First-principles data

Formula & System & Theory & Remark & Result \\
\hline
the reaction Ru(PhEt)(chd)* → Ru(cyclo[CH2CHCHCHCHCH])(PhEt)* + H* on Ru(0001) precovered with 0.6 PhEt per nm² & 1.59 nm² cell, PhEt: ethylbenzene, chd: 1,3-cyclohexadiene & RPBE//rev-vdW-DF2 & the reactant is unbound in this method, so this means little & energy barrier for the surface reaction from the adsorbed initial state 0.54 eV \\
SiH$_{2}$* → SiH* + H* on the Sc/Si-terminated ScSi(010) surface (lattice constants c < a < b) & - & RPBE//rev-vdW-DF2 & the program warned about an electronic state; the barrier may be too low, as DFT didn't follow the whole path & energy barrier for the surface reaction from the adsorbed initial state 0.22 eV \\
SiF$_{2}$I$_{2}$* ⟶ SiF$_{2}$I* + I* at the Ni-terminated (100) facet of δ-phase Ni$_{2}$Si (lattice constants b < a < c) & - & RPBE//rev-vdW-DF2 & - & energy barrier for the surface reaction from the adsorbed initial state 0.34 eV; E$_{TS}$ relative to the gas-phase reactant -0.10 eV \\
the reaction Al(N(CH3)2)3Br* → Al(N(CH3)2)2Br* + N(CH3)2* on Al-terminated Al3Ta(110) & - & rev-vdW-DF2 & this method missed its lab check; the barrier may be too low, as DFT didn't follow the whole path & energy barrier for the surface reaction from the adsorbed initial state 0.28 eV \\